{"compound": "Ru(CH2CHCHCH2)(PhEt) adsorbed on Ru(0001) precovered with 7.5 O per nm²", "system": "1.59 nm² cell, PhEt: ethylbenzene", "method": "r²SCAN+rVV10//rev-vdW-DF2", "remark": "the same calculation in rev-vdW-DF2 missed its lab check on clean surfaces; an adsorbate's ring lies on the surface, and has nearly left its metal; an adsorbed state may be short-lived; a bond is so stretched that an adsorbate may be little more than its pieces", "change in adsorption energy from the clean surface (positive if weaker) [eV]": 1.16}
{"compound": "Mo(110), with half a layer of O in threefold hollows (2×1)", "system": "band of the scissor of NH2 bonded to Mo and N (one mode per cell) at the reacting site after the step N2H4 → NHNH2* + H* (N2H4 dissociates at a bond to H), 1.1 nm² cell", "method": "r²SCAN+rVV10", "remark": "such values missed their lab check in r2SCAN+rVV10; the product may have lower forms", "harmonic wavenumber [cm-1]": 1607, "harmonic wavenumber with D in place of H [cm-1]": 1184}
{"compound": "aqueous cleavage of the Si-O bond of Si(OH)3-OB(OH)3⁻ (a cluster model of borosilicate glass) by HO2⁻ (keeping its O-O bond)", "system": "extra explicit waters: 3, etchant: 1 M, mechanism: associative", "method": "PBE0-D3(BJ)/SMD//B3LYP-D4", "remark": "this method missed its lab check; continuum solvation is poor at so high a charge", "Gibbs energy barrier at 25 °C (largest rise from the reactants or any minimum reached first) [kJ/mol]": 66.4, "log10 of the Eyring rate per bond in s⁻¹ (25 °C, 1 mol/L of etchant)": 1.2}
{"compound": "(C2H5)C5H5(a) → (C2H5)C5H4(a) + H(a) on rhodium (100)", "system": "EtCpH: 1-ethylcyclopentadiene", "method": "harmonic transition-state theory on RPBE//rev-vdW-DF2", "log10 of the forward rate constant in s⁻¹ (200 °C)": 12.0, "log10 of the forward rate constant in s⁻¹ (300 °C)": 12.2, "log10 of the forward rate constant in s⁻¹ (400 °C)": 12.4, "log10 of the backward rate constant in s⁻¹ (300 °C, per site at unit coverages)": 3.4, "log10 of the reaction probability per collision from the gas (300 °C)": -0.1}
{"compound": "the gas-phase dissociative ionization e⁻ + MgH(NEt2) → Mg(NEt2) + H⁺ + 2 e⁻", "method": "r²SCAN-D4//ωB97X-D3(BJ)", "remark": "not checked against measurements", "thermochemical threshold energy at 0 K [eV]": 16.48}
{"compound": "Pd solute atom in the Σ7 (321)/[-111] symmetric tilt GB in face-centred cubic Cu", "system": "1 solute atom per 0.96 nm²", "method": "GGA-PBEsol", "remark": "only its sign in r2SCAN was checked against measurements", "Rice-Wang change in the work of separation per solute atom (negative if embrittling) (solute at its most stable site on either fracture surface) [eV]": 0.19}
{"compound": "HCl on Si-terminated NiSi2(111) with 9.5 Cl atoms per nm² preadsorbed", "system": "slab cell with a surface area of 1.15 nm²", "method": "optB88-vdW//rev-vdW-DF2", "remark": "the same calculation in rev-vdW-DF2 missed its lab check on clean surfaces; the surface itself rearranges", "adsorption energy (negative if bound) [eV]": -0.24, "change in adsorption energy from the clean surface (positive if weaker) [eV]": -0.01}
{"compound": "Si(100) 2×1 with both atoms of every dimer bearing one H", "system": "etch step F2(g) → F (on a further Si) + F (on its neighbour Si), with the surface's Si-Si and Si-Si parted, and Si-Si formed (the first reaction of F2 near the Si-Si back bond of (*Si)2(*SiH)SiH), 1.18 nm² slab cell", "method": "HSE06-D3(BJ)//r²SCAN+rVV10", "remark": "not checked against measurements", "reaction energy (from the separated reactants to the product) [eV]": -5.71}
{"compound": "adsorbed CH3CHC on the Al/Cu-terminated (001) facet of the η2 phase of CuAl (lattice parameters a > c > b)", "method": "RPBE//rev-vdW-DF2", "remark": "the same calculation in rev-vdW-DF2 missed its lab check", "formation energy (against CH4(g) and H2(g)) [eV]": 3.89}
{"compound": "F on O's site in amorphous Ga-Zn oxide (Ga:Zn = 2:1)", "system": "mean over 6 sites with 3 Ga around the replaced O", "method": "HSE", "remark": "a learned potential made the glass; not checked against measurements", "reaction energy of filling the O vacancy (negative if favourable) (from ½F2, charge 0 when empty and +1 when filled, Fermi level at the conduction band minimum) [eV]": -3.90, "reaction energy of filling the O vacancy (negative if favourable) (from ½F2, charge +2 when empty and +1 when filled, Fermi level at the conduction band minimum) [eV]": -4.88}
{"compound": "uncovered (110) surface of SnO2 with the rutile structure", "system": "ordered monolayer of the thiol C12H23F3S (R-SH → RS* + H*, R = 12,12,12-trifluorododecyl, H* on a surface anion), areal density 3.11 nm⁻², 2-molecule supercell", "method": "rev-vdW-DF2", "remark": "sensitive to the slab's thickness", "number of gauche bonds in the tails [per cell]": 0, "mean number of bonds to the surface [per molecule]": 1, "mean bond length from the molecule's S to the surface's Sn [Å]": 2.51}
{"compound": "a-In-Zn-O (cation ratio In:Zn = 1:3)", "system": "Zn atom (bonded to 4 O; 2.87 Å from the defect) at interstitial H (charge +1; as a hydroxyl; nearest metals Zn at 2.2 Å, Zn at 2.5 Å, In at 2.7 Å, In at 2.8 Å and Zn at 2.8 Å)", "method": "HSE06 on r²SCAN geometries", "remark": "such values missed their lab check; a learned potential made the glass", "quadrupole coupling C_Q of ⁶⁷Zn [MHz]": -18.7}
{"compound": "surface reaction MoCl4_ad → MoCl3_ad + Cl_ad on Si-terminated Mo3Si(110) in the presence of 5.9 coadsorbed I per nm²", "system": "slab cell with a surface area of 1.35 nm²", "method": "harmonic transition-state theory on optB88-vdW//rev-vdW-DF2", "remark": "the same calculation in rev-vdW-DF2 missed its lab check on clean surfaces' barriers; may be too fast, as any rise to the separated fragments isn't counted", "log10 of the forward rate constant in s⁻¹ (200 °C)": 1.9, "log10 of the forward rate constant in s⁻¹ (300 °C)": 3.5, "log10 of the forward rate constant in s⁻¹ (400 °C)": 4.7, "log10 of the reaction probability per collision from the gas (300 °C, if the layer doesn't block it)": -9.3}
{"compound": "bare (0001) β-Si3N4", "system": "C atom (in CHF; bonded to H and F, and to N of the surface) of reacted CHF3 (split into CHF (on N) and 2 × F (on Si)), coverage = 0.67/nm2", "method": "PBEsol ΔSCF on r²SCAN+rVV10 geometries", "remark": "not checked against measurements; the surface is metastable, as it has a lower form; other products may be lower; less sure, as electrons probably drifted into a level that the hole pulls down", "core-level C 1s binding-energy shift (relative to C bonded to H and 3 F in gaseous CHF3) [eV]": -5.00}
{"compound": "ferroelectric orthorhombic HfO2", "system": "oxygen monovacancy neighboring magnesium replacing hafnium, charge -1, spin 1/2, on the O site with 3 Hf at a mean 2.10 Å, about C1 symmetry, nucleus: O with 2 Hf at 2.00 to 2.08 Å and 1 Mg at 2.12 Å, 3.18 Å from the atom with the most spin", "method": "r²SCAN on HSE06 geometries", "remark": "the electron may be partly the host's own; the sign means little, as η is near 1", "quadrupole coupling eQVzz/h of ¹⁷O [MHz]": 0.92}
{"compound": "a-Ga-Zn-O (cation ratio Ga:Zn = 5:1)", "system": "O atom (neighbours Ga at 1.82 Å (which has 4 O), Zn at 1.90 Å (4 O), Zn at 1.92 Å (4 O); 2.69 Å from the defect) at an O vacancy holding two H (charge +1; as two H on metals; the missing O was bonded to 2 Ga and 1 Zn; nearest metals Ga at 1.8 Å, Ga at 2.2 Å, Zn at 2.3 Å, Ga at 2.9 Å and Ga at 3.2 Å)", "method": "r²SCAN", "remark": "a learned potential made the glass; the structure isn't a minimum in HSE06; this form is never the stable one in HSE06", "isotropic ¹⁷O hyperfine coupling [MHz]": -20.2, "principal ¹⁷O hyperfine value (smallest in size) [MHz]": -9.1, "principal ¹⁷O hyperfine value (middle in size) [MHz]": -9.3, "principal ¹⁷O hyperfine value (largest in size) [MHz]": -42.3}